1. low-density amorphous InGaZnO4 (5.24 g/cm³), In atom (with a share of the trapped electrons; neighbours O at 2.14, 2.18, 2.22 and 2.47 Å; nearest metal In at 2.93 Å; 1.75 Å from the defect) at an O vacancy (charge 0; the missing O was bonded to 2 In and 1 Zn; nearest metals In at 1.6 Å, In at 1.7 Å, Zn at 2.2 Å, Ga at 3.2 Å and Zn at 3.3 Å): r²SCAN (remark: not checked against measurements; a learned potential made the glass; with the core hole its sign may differ) initial-state In 1s core-level binding energy shift relative to the In average in the defect-free film 0.31 eV, initial-state contribution to the In 1s binding energy shift, referenced to the same atom with no defect present 0.55 eV